First-principles data

According to ωB97M-V//ωB97X-D3(BJ), the gas-phase dissociation Ru(MeCp)⁻ → Ru⁻ + MeCp (remark: not checked against measurements; a ground state's spin is unsure; an atom's spin-orbit lowering may be too small) has a dissociation energy at 0 K of 2.67 eV.

According to rev-vdW-DF2//r2SCAN+rVV10, the reaction RuO4 → RuO3* + O* at a full inhibitor layer of benzotriazole (bound by benzotriazole → C6H5N3*; 1.9 per nm²), less one molecule per cell, on bare Ru(0001) (1.57 nm² cell) (remark: not checked against measurements; its electronic state is in doubt) has a reaction energy (from the separated reactants to the adsorbed products) of -4.48 eV.

According to optB88-vdW//rev-vdW-DF2, cyclo[CH(SiH)CHCHCHCH]* + * → cyclo[CH(Si)CHCHCHCH]* + H* on CoSi(100) (Co/Si-terminated) (remark: not checked against measurements) has a reaction energy (each species adsorbed separately) of 0.27 eV.

According to r2SCAN+rVV10, the band of the bend of NH bonded to three Al (the 2nd highest in wavenumber of 3 such; one mode per cell) at the reacting site after the step N-H* + HfCl4 → N-HfCl3* + HCl on AlN(10-10), with one NH2 on each top Al and one H on each top N (0.9 nm² cell) (remark: noisy force constants; the product may have lower forms) has a harmonic wavenumber of 1033 cm-1 and a harmonic wavenumber with D in place of H of 797 cm-1.

According to LAK on r2SCAN geometries, an O atom (bonded to 3 In; to 3 In and 1 Zn without the defect; 3.00 Å from the defect) at an O vacancy (charge 0; the missing O was bonded to 3 In; nearest metals In at 1.3 Å, In at 1.9 Å, In at 2.5 Å, In at 3.6 Å and In at 3.6 Å) in non-crystalline In–Ga–Zn oxide with [In]:[Ga]:[Zn] = 10:1:1 (remark: such values missed their lab check; a learned potential made the glass; includes a lasting rearrangement of the glass) has a quadrupole coupling C_Q of ¹⁷O of 4.29 MHz.

According to RPBE, TiN in Fm-3m, no. 225 (in biaxial tension in (111), equal strains in the plane, free along its normal) (remark: past the first instability in r2SCAN) has a mean in-plane true stress (at 20% biaxial strain) of 47.7 GPa.

At the r2SCAN meta-GGA level, an O dangling bond on a single Si near the SiO$_2$/Si(001) interface (model 2) (3.8 Å into the amorphous SiO2 from interface 2) (remark: one site in one model; shallow levels aren't counted; its depth differs with its charge) shows a stable charge across the gap of Si of -1 e.

According to r2SCAN meta-GGA, a Zn atom (bonded to 5 O; to 4 O without the defect; 3.27 Å from the defect) at an O vacancy holding one H (charge -1; as H on metal; the missing O was bonded to 1 In, 1 Ga and 2 Zn; nearest metals Ga at 1.5 Å, In at 1.9 Å, Zn at 2.2 Å, In at 3.0 Å and In at 3.6 Å) in non-crystalline In–Ga–Zn oxide with [In]:[Ga]:[Zn] = 2:1:2 (remark: not checked against measurements; a learned potential made the glass; metals trap two of the electrons, and in HSE06 such forms are almost never as stable as charge +1; without the cell's charged background, about 0.2 eV higher per unit of positive charge; with the core hole its sign may differ) has an initial-state Zn 1s binding-energy shift (relative to its element's mean in the defect-free film) of 0.08 eV and an initial-state Zn 1s binding-energy shift (relative to the same atom without the defect) of -0.21 eV.

At the HSE06 on r2SCAN+rVV10 geometries level, a free-standing (001) film of 6 cation layers cut from tetragonal (P42/nmc) ZrO2 (indexed on a 3.6 × 3.6 × 5.2 Å cell, 1×2 cell, bare) (remark: not checked against measurements; the k-mesh can miss a band edge) shows an ionisation energy (mean of both faces) of 8.33 eV, an electron affinity (mean of both faces) of 3.32 eV and a calculated band gap (counting any surface states) of 5.01 eV.

According to r2SCAN meta-GGA, an interstitial sodium atom in Al$_3$YN$_4$ in Cm, no. 8 (an ordered alloy) (remark: a lower state may be missing) has a unpaired electrons (charge +1) of 0.0 and a unpaired electrons (charge 0) of 1.

At the RPBE//r2SCAN+rVV10 level, the etch step (*Ge)2(*SiH)SiH + H2O2(g) → (*Ge)(*SiH)SiH(OH) + *Ge(OH) (H2O2 breaking the Si-Ge back bond; Ge in place of two of the site's Si neighbours) on mono-H-terminated Si(100)-(2×1) (one H bonded to each dimer atom) (1.18 nm² cell) (remark: not checked against measurements) shows an adsorption energy before reaction (negative if bound) of 0.15 eV, a reaction energy (from the separated reactants to the product) of -2.62 eV and a reaction energy (from the separated reactants to the product, at the best site found) of -2.79 eV.

At the PBEsol + defect scattering theory level, a substitutional palladium impurity in Rh in Fm-3m, no. 225 shows a residual resistivity in the dilute limit of 0.633 μΩ cm per at.%.

At the transition-state theory on rev-vdW-DF2//r2SCAN+rVV10 level, the etch step *Al + *OH + HCl(g) → *Al-Cl + H2O(g) (HCl turning OH into H2O; once the site has reacted with 1 HCl) on Al$_2$O$_3$(0001) (α phase, bare surface) (1.37 nm² cell) (remark: not checked against measurements; a barrierless path may exist; the barrier may be largely the molecule's release from another site; the products lie above the transition state) shows a log10 of the rate of crossing the barrier in s⁻¹ (from the gas at 1 Torr, per free site, 600 °C) of 4.0, a log10 of the rate constant of crossing the barrier in s⁻¹ (from the adsorbed state, 25 °C) of 4.3, a log10 of the rate constant of crossing the barrier in s⁻¹ (from the adsorbed state, 250 °C) of 7.8 and a log10 of the rate constant of crossing the barrier in s⁻¹ (from the adsorbed state, 600 °C) of 9.6.

According to HSE06 ΔSCF on r2SCAN geometries, the metal atom (of those within 4 Å) whose 1s level changes most at interstitial H (charge +1) in non-crystalline In–Ga–Zn oxide with [In]:[Ga]:[Zn] = 1:2:1 (remark: not checked against measurements; a learned potential made the glass; without the cell's charged background, about 0.2 eV higher per unit of positive charge; some sites include a lasting rearrangement of the glass) has a core-level Zn 2p binding-energy shift (relative to its element's mean in the defect-free film, mean over 5 sites where that is Zn) of 0.30 eV, a core-level Zn 2p binding-energy shift (relative to its element's mean in the defect-free film, lowest of 5 sites where that is Zn) of 0.21 eV and a core-level Zn 2p binding-energy shift (relative to its element's mean in the defect-free film, highest of 5 sites where that is Zn) of 0.41 eV.

According to PW6B95-D3(BJ)//ωB97X-D3(BJ), gas-phase HCl activation by RhCl3 through oxidative addition to yield RhHCl4 (remark: the same calculation in ωB97M-V missed its lab check on activation energies; a ground state's spin is unsure) has an activation enthalpy at 298 K (from separated reactants, triplet path) of 89.4 kJ/mol.

At the r2SCAN meta-GGA level, the 12 non-hydroxyl O atoms (those within 4 Å of the defect) at interstitial H (charge +1; as a hydroxyl; nearest metals Zn at 2.5 Å, Zn at 2.6 Å, Zn at 2.6 Å, Zn at 2.9 Å and Zn at 3.0 Å) in non-crystalline In–Ga–Zn oxide with [In]:[Ga]:[Zn] = 1:1:2 (remark: not checked against measurements; a learned potential made the glass; includes a lasting rearrangement of the glass; without the cell's charged background, about 0.2 eV higher per unit of positive charge) shows a mean initial-state O 1s binding-energy shift (relative to the same atoms without the defect) of 0.06 eV.

At the LAK ΔSCF on r2SCAN geometries level, the nearest metal to an H on metal at an O vacancy holding one H (charge -1; with two electrons trapped on metals) in a-InGaZnO$_4$ (low density, 5.24 g/cc) (remark: not checked against measurements; a learned potential made the glass; some sites may ionize in a larger cell; some sites include a lasting rearrangement of the glass; most sites are probably less stable than at charge +1) shows a scatter (1σ) of the core-level Ga 2p binding-energy shift (over 15 sites where that is Ga) of 0.28 eV.

At the rev-vdW-DF2 level, NiCl2 adsorbed on Ni-terminated δ-Ni2Si(100) (axes b < a < c) (remark: this method missed its lab check on binding energies) shows a harmonic free energy of adsorption at 10 Pa (200 °C) of -2.58 eV, a harmonic free energy of adsorption at 10 Pa (300 °C) of -2.31 eV and a harmonic free energy of adsorption at 10 Pa (400 °C) of -2.05 eV.

At the rev-vdW-DF2 with HSE06 band edges level, substitutional nitrogen on the oxygen site in bixbyite Dy$_2$O$_3$ (with the pure elements as reservoirs) (remark: the guest's 4f shell is frozen; not checked against measurements) shows a formation energy with Fermi level in mid gap of 5.24 eV and a most stable charge with Fermi level in mid gap of -1 e.

At the a mean-field microkinetic model on RPBE//rev-vdW-DF2 (worse than guessing on published processes) level, Mo thermal ALD on Mo(110) with MoCl$_4$ as the precursor and SiH(CH$_3$)$_3$ as the co-reactant (doses: 10 Pa for 2 s then 100 Pa for 10 s, with 5 s purges) (remark: this model missed its lab check; saturation is unsure, as dense layers rebuild the surface; no growth of Mo; that may be false, as this functional puts deposition too far uphill) shows a net Mo growth per cycle (100 °C) of 0.00 atoms/nm².

At the CCSD(T)//ωB97X-D3(BJ) level, the gas-phase dissociative electron attachment e⁻ + C3H6 → allyl⁻ + H (parent molecule: propene, allyl: allyl radical) (remark: not checked against measurements) shows a thermochemical threshold energy at 0 K of 3.24 eV.

According to r2SCAN meta-GGA, substitutional technetium on the gallium site in wurtzite GaN in P6$_3$mc, no. 186 (net spin 2 μB at charge +2 and 1 μB at charge +1) (remark: such barriers missed their lab check, and real ones can be far lower) has a Marcus capture barrier (electron capture at charge +2) of 0.26 eV, a classical capture barrier from the configuration-coordinate curves (hole capture at charge +1) of 0.27 eV and a Marcus capture barrier (hole capture at charge +1) of 0.27 eV.

According to r2SCAN meta-GGA, the ScAl$_3$ (100) surface in Pm-3m, no. 221 (L12 structure, 16.3 Å slab, relaxed in the 1×1 cell, cut between atomic planes 2.04 Å apart, with Al and Sc outermost on one side and Al on the other, on the side cut with Al outermost, for the Sc atom 2.09 Å below the outermost atom) has an outward displacement from the bulk site of 0.01 Å, a lateral displacement from the bulk site of 0.00 Å, a Bader charge of 1.26 e and a shortest Sc-Al distance of 2.887 Å.

According to r2SCAN-D4/SMD//B3LYP-D4, Si–Ge bond cleavage in Si(GeH$_3$)(OH)$_2$-GeH$_3$ (SiGe cluster model) by OH⁻ and N(CH$_3$)$_4$⁺ in aqueous solution (3 further explicit waters, etchant at 1 mol/L, its parts already together, associative path) (remark: this method missed its lab check) has a Gibbs energy of the reactant complex relative to the separated reactants (25 °C) of -26.5 kJ/mol, a Gibbs energy of the first transition state relative to the separated reactants (Si-O forms, 25 °C) of 26.0 kJ/mol, a Gibbs energy of the first intermediate relative to the separated reactants (adduct, 25 °C) of -9.1 kJ/mol, a Gibbs energy of the second transition state relative to the separated reactants (Si-Ge breaks, 25 °C) of -2.5 kJ/mol, a Gibbs energy of the second intermediate relative to the separated reactants (with the bond broken and a new group on the center, 25 °C) of -51.4 kJ/mol and a Gibbs energy of the third transition state relative to the separated reactants (H transfer, 25 °C) of -47.7 kJ/mol.